Computed values

According to B3LYP-D4/C-PCM, the third transition state of the Zr-O bond rupture mechanism in the wet etching of ZrO2 by aqueous HF2⁻ (cluster model Zr(OH)3-OZr(OH)3) (no further explicit waters, etchant at 1 mol/L, a path on which the metal first binds the new group; at this point: H transfer) has a Zr-O distance (bond to the leaving group) of 2.329 Å and a magnitude of the imaginary frequency of 1207 cm-1. At the B3LYP-D4/C-PCM level, the first intermediate in the aqueous cleavage of the Zr-O bond of Zr(OH)3-OZr(OH)3 (a cluster model of ZrO2) by HF (1 further explicit water, etchant at 1 mol/L, a path on which the metal first binds the new group; at this point: with the bond whole and a new group other than water on the metal) shows a Zr-O distance (bond to the leaving group) of 2.038 Å, a Zr-F distance (new bond) of 2.030 Å and an angle between the new bond and the bond to the leaving group of 155 degrees.